Calculated properties

When the (110) surface of cubic Cu2PdPt (Fm-3m, #225) (4.2 Å film) is calculated with EAM (force field), the E_surf is 1.83 J m⁻².

We ran r2SCAN on a neutral Ga-site vacancy (V_Ga) (next to 1 N) in orthorhombic Ga6NP5 (C222, #21) (24-atom cell) and found that its theoretical largest Eg near the Fermi energy is 0.744 eV and its theoretical energy of the lowest unoccupied state relative to the highest occupied state is 0.000 eV.